| Crystal | Space group | System | Functional | Remark | Result |
|---|---|---|---|---|---|
| tetragonal intermetallic Rh₂InSn | I4/mmm, #139 | - | DFT-r2SCAN | - | density of states within about 0.2 eV of the Fermi level 0.478 states/eV per atom; mean Fermi velocity 5.346 10⁵ m/s |
| tetragonal intermetallic Ti₃Pt₂Ga | P4/mmm, #123 | neutral Ga-site vacancy (V_Ga), 24-atom cell | r²SCAN+SOC | - | density of states within about 0.4 eV of the Fermi level 0.973 states/eV per atom |
| orthorhombic lithium radium silver arsenide LiRaAgAs₂ | F222, #22 | - | DFT-HSE06 | - | volume 23.6 Å³/atom |
| chalcopyrite ZnSiAs2 | I-42d | Te substituting for As, 1 in 16 | PET-OMAD-S (machine-learned potential) | - | substitution energy 0.52 eV |
| TaIr2Cu | I4/mmm | neutral Cu vacancy, 32-atom cell | DFT-PBEsol | - | density of states within about 0.4 eV of the Fermi level 0.611 states/eV per atom |
| rhombohedral InAl₂BAs₄(112̄0) | R3m, #160 | 5.9 Å film | DFT (LDA) | - | electron affinity 4.63 eV |
| Nb3Ir | Pm-3n | Sc substituting for Nb, 1 in 24 | DFT-r2SCAN | - | substitution energy 0.09 eV |
| tetragonal zirconium gallium antimonide Zr₂GaSb₃ | P4̄m2, #115 | neutral Sb-site vacancy (V_Sb) (9-fold site), 24-atom cell | DFT-HSE06 | - | density of states within about 0.4 eV of the Fermi level 0.367 states/eV per atom |
| monoclinic AsSb₂P₃ | Cm, #8 | - | r²SCAN+D3(BJ) | doubtful: the gap is so narrow that the bands may be inverted | hole mass (harmonic mean over directions) 0.239 m_e |
| orthorhombic intermetallic MoPd₃Rh₅ | Imm2, #44 | - | optB88-vdW | doubtful: it includes the strain energy of another functional's geometry | energy of mixing from MoPd8 and MoRh8 in the I4/mmm structure 46.45 meV/atom |
| cubic uranium trisilicide (USi₃) | Pm3̄m, #221 | substitutional Gd impurity at the U site (Gd_U), 1 in 8 | SevenNet-0 (machine-learned potential) | - | substitution energy 0.59 eV |
| orthorhombic tantalum boride Ta₃B₄ | Immm, #71 | substitutional S impurity at the B site (S_B) (3-fold site), 1 in 20 | DFT (LDA) | - | density of states within about 0.4 eV of the Fermi level 0.306 states/eV per atom |
| MgLa2YCo | P4/mmm | neutral Co-on-La antisite, 30-atom cell | DFT-r2SCAN | - | mean outward shift of the defect site's first shell of neighbours -0.198 Å; largest shift of a host atom 0.455 Å |
| hexagonal intermetallic PdAg₃ | P6₃/mmc, #194 | substitutional Pt impurity at the Ag site (Pt_Ag), 1 in 18 | MS-B86bl | doubtful: it includes the strain energy of another functional's geometry | substitution energy 0.28 eV |
| cubic cesium rubidium chromium fluoride CsRb₂CrF₆ | Fm3̄m, #225 | - | r²SCAN+rVV10 | - | largest spin moment on one atom 2.540 μB |
| rhombohedral intermetallic Pd₂Ni₂Zn₃(101̄1) | R3̄m, #166 | 3.5 Å film | TM | doubtful: it includes the strain energy of another functional's geometry | surface energy 2.04 J/m2 |